Simulation summary

hybrid DFT (HSE06) run on ErBiO3 (space group R3c) (remark: 4f levels left out) finished: theoretical lowest direct bandgap = 4.49 eV
hybrid DFT (HSE06) run on Cl9 P1 Se1 (space group Ima2) finished: theoretical lowest direct bandgap = 3.21 eV
hybrid DFT (HSE06) run on Ga1 La1 O6 W1 (space group P312) finished: theoretical lowest direct bandgap = 4.36 eV
hybrid DFT (HSE06) run on tin sesquioxide (space group P21/c) finished: theoretical lowest direct bandgap = 2.61 eV